## free-standing (100) slab of polar orthorhombic (Pca21) Hf0.5Zr0.5O2 with 6 cation layers, polar direction c, Hf and Zr on alternate planes, 1×2 cell, adsorbate-free, 1 Ca on the Hf sublattice with 1 O vacancy per 51 Å² cell, dopants in the innermost layers
r2SCAN+rVV10 results
remark: not checked against measurements; the doped film is only metastable; includes a rearrangement of a face; its sign can depend on which middle layer the dopants took
ΔE_vac(doped) − ΔE_vac(undoped), both taken as the originally higher-E_vac face minus the originally lower one: -0.22 eV

## freestanding AlN thin film with (0001) orientation and 7 cation layers derived from the wurtzite structure (P63mc), 2 × 2, OH⁻ and H⁺ adsorbed on the positive and negative faces respectively, 3 of each per cell, 1 La for Al per 33 Å² cell in the outermost cation layer on the negative side
PBEsol on r2SCAN+rVV10 geometries results
remark: not checked against measurements; includes a lasting rearrangement of the host; sensitive to the arrangement of H
Δ[E_vac(+P face) − E_vac(−P face)] on doping: 1.73 eV

## a free-standing (100) film of 6 cation layers cut from polar orthorhombic (Pca21) Hf0.5Zr0.5O2, polar axis c, Hf and Zr in alternate planes, 1×2 cell, bare, doped with 2 In for Hf and 1 O vacancy per 51 Å² cell, dopants in the middle layers
r2SCAN+rVV10 results
remark: not checked against measurements; the doped film is only metastable; includes a rearrangement of a face; its sign can depend on which middle layer the dopants took
ΔE_vac(doped) − ΔE_vac(undoped), both taken as the originally higher-E_vac face minus the originally lower one: -0.38 eV